Simulation summary

Calculations on InSb2Se4Te2Tl3 in #164 with r2SCANh yield a calculated Eg (direct) of 0.82 eV, a crystal density of 7.14 g/cc and a decomposition energy (negative if stable) of 38 meV/atom.

With Boltzmann equation in PET-OMat, on a structure that the potential relaxed and DFT didn't, we obtain for In3Li3Ni4PbZr4 in #160 (temperature: 300) a mean lattice thermal conductivity κL at 300 K (BTE, machine learning potential) of 5.23 W m-1 K-1, a largest principal value of the lattice thermal conductivity tensor at 300 K (machine learning interatomic potential, phonon BTE) of 5.26 W m-1 K-1, a κL along the lowest-κ direction at 300 K (MLIP, BTE) of 5.21 W m-1 K-1, a MLIP-based Boltzmann-transport lattice thermal conductivity anisotropy (highest/lowest direction) at 300 K of 1.01, an average isotopically pure lattice thermal conductivity at 300 K (BTE, machine-learning potential) of 5.44 W m-1 K-1 and a MLIP-BTE average phonon linewidth normalized by frequency at 300 K of 0.72 %.

With rev-vdW-DF2, we obtain for Pb3BiAuSeS4 in Cm a calculated Eg of 0.7 eV.

With r²SCAN, we obtain for N2ScZr in #123 a shear modulus of 173 GPa and a Young modulus of 418 GPa.

Calculations on cubic NiP2 in Pa-3 with r²SCAN yield a shear modulus of 121 GPa and a Young modulus of 288 GPa.

With r2SCAN, from the optical spectrum, we obtain for ScCu3Al2 in P-3m1 a plasma frequency ωp of the free electrons of 5.41 eV.

With HSE06, we obtain for AgCsSe in #129 a calculated Eg of 1.7 eV.

With HSEsol, we obtain for AlAs3CdSi in #20 a calculated Eg of 1.8 eV.

Calculations on a (101)-oriented Cs4S2SeTe3 surface in #1 with r2SCAN+rVV10 yield a specific surface energy of 0.2 J m-2.

Calculations on C2Sb3Sn in #156 with PBEsol yield a crystal density of 5.86 g/cc, a decomposition energy (negative if stable) of 45 meV/atom and a density of states at the Fermi level of 0.28 per eV per atom.

With r2SCAN+rVV10, we obtain for Cs2PtTe2 in Immm a magnetic moment of 0.0 Bohr magnetons per atom.

Calculations on MgZnSi2N4 in P21 with r²SCAN yield an enthalpy of formation of -1.2 eV per atom.